According to PBE, orthorhombic TlF (Cmcm, orthorhombic) has a formation energy of -1.70 eV per atom. In the lab, TlF (Pbcm) shows a formation enthalpy of -324.7 kJ/mol (298 K). At the r2SCAN+D4 level, rhombohedral As2Te3 shows a density of 6.20 g/cm³. In experiments on As2Te3 (monoclinic, C2/m), the density is 6.25 g/cm³. According to r2SCAN+rVV10, monoclinic NaOH·3H2O (P21, monoclinic) has a density of 1.56 g/cm³, an energy above competing phases of 9 meV/atom and a cohesive energy of 3.59 eV/atom. At the r2SCAN+U level, monoclinic Na2NiFeO4 (P2/m, monoclinic) shows a formation energy of -1.56 eV per atom.